Simulation summary

I4_1/amd ThSiO4 (100) contacted by R-3m Sb (0001) by r²SCAN+rVV10 with HSE06 band edges (remark: this method failed a lab check: a barrier's change between two metals on one substrate) -> electron Schottky barrier 2.62 eV, hole Schottky barrier 4.18 eV